Simulation summary

Calculations on aqueous-phase Si–C scission by HF2⁻ in the Si(OH)2F-CH2SiH3 cluster model of SiC or SiCO (3 added explicit waters, c(etchant) = 1 mol/L, along the associative path) with PBE0-D3(BJ)/SMD//B3LYP-D4 (remark: this method missed its lab check) yield a ΔG‡(25 °C, largest rise from reactants or any earlier minimum) of 140.6 kJ/mol and a log10 of the Eyring rate constant per bond (s⁻¹) at 25 °C and 1 M etchant of -11.8.